First-principles data

| crystal | symmetry | case | theory | remark | result |
|---|---|---|---|---|---|
| gaseous IrCl2(OH) | - | name: dichloro(hydroxo)iridium | ωB97M-V//ωB97X-D3(BJ) | not checked against measurements; a ground state's spin is unsure | vertical ionization energy 9.33 eV; AIE 9.24 eV; EA (vertical) 2.15 eV; adiabatic electron affinity EA_ad 3.06 eV |
| the gas-phase dissociative electron attachment e⁻ + Bi(NH2)3 → Bi(NH2)2⁻ + NH2 | - | - | B2GP-PLYP-D3(BJ)//ωB97X-D3(BJ) | not checked against measurements | 0 K thermochemical limit for the reaction 1.38 eV |
| Si | No. 227 | ordered alloy with Sb substituting for 1 of 16 Si atoms, neutral Si15Sb cell of symmetry F-43m, in shear on (111) along [11-2], other stresses relaxed | r2SCAN | - | strain normal to the shear plane at 21% shear strain 0.7 %; strain normal to the shear plane at 24.5% shear strain 0.6 %; strain normal to the shear plane at 28% shear strain 0.3 %; strain normal to the shear plane at 31.5% shear strain -0.1 %; strain normal to the shear plane at 35% shear strain -0.4 %; strain normal to the shear plane at 38.5% shear strain -0.8 % |
| O vacancy with one H inside, in amorphous InGaO (cation ratio In:Ga = 1:5) | - | 24 sampled sites that can trap electrons, Fermi level at the conduction band minimum | DD-PBE0 | a learned potential made the glass; not checked against measurements | percentage of sites with q = -1 as the lowest-energy charge state 58 %; percentage of sites with q = +1 as the lowest-energy charge state 42 % |
| gaseous As(CF3) | - | name: (trifluoromethyl)arsenic | r2SCAN-D4//ωB97X-D3(BJ) | not checked against measurements | vertical ionization energy 10.09 eV; adiabatic ionisation potential (AIP) for forming the rearranged cation 8.51 eV; EA (vertical) 1.59 eV; adiabatic electron affinity EA_ad 1.73 eV; negative-ion vertical detachment energy 1.82 eV |
| reaction CuI* + Al* → AlI* + Cu* on Cu(111) | - | - | harmonic transition-state theory on optB88-vdW//rev-vdW-DF2 | the same calculation in rev-vdW-DF2 missed its lab check on barriers; close to its periodic image, so may depend on the cell's size | log10 kb (s⁻¹ per site, unit coverages) at 300 °C 11.3 |
| (0001) Al0.25Ga0.75N capped with Al2O3 | - | Al atom (bonded to 4 O at 1.78 to 1.88 Å; 2.0 Å from the defect's centre; 4.9 Å into the amorphous Al2O3 from the interface at the Ga face (0001) of Al0.25Ga0.75N) at an O vacancy (charge 0; 3.9 Å into the amorphous Al2O3 from the interface at the N face (000-1) of Al0.25Ga0.75N) in a stack | HSE06 | one small model of the interface; the glass has partly ordered | ground-state intrinsic atomic orbital (IAO) charge on the aluminum atom 1.18 e |
| AuAl2 | No. 225 | Cl bound to the Au vacancy | PBEsol on rescaled r2SCAN geometries | not checked against measurements; it has a very soft mode at the vacancy, so its vibrations are rough | log₁₀ cv for 50% Cl trapping at 100 °C (cv in vacancies per host atom) -35.3; log₁₀ cv for 50% Cl trapping at 400 °C (cv in vacancies per host atom) -19.9; log₁₀ cv for 50% Cl trapping at 800 °C (cv in vacancies per host atom) -12.8 |